Calculated properties

crystal & system & functional & remark & classical capture barrier from the configuration-coordinate curves (electron capture at charge +1) [eV] & Marcus capture barrier (electron capture at charge +1) [eV] \\
\hline
wurtzite aluminium nitride & complex formed by a vacant N site and a B dopant on an Al site, overall spin moment 0 μB when the defect charge is +1, 1 μB when it is 0 & r²SCAN & such barriers missed their lab check, and real ones can be far lower & 0.02 & 0.00 \\